First-principles data

According to DFT-r2SCAN, Al2BiAsTe4 (P2/m) has a mean atomic volume of 27 Å³ per atom.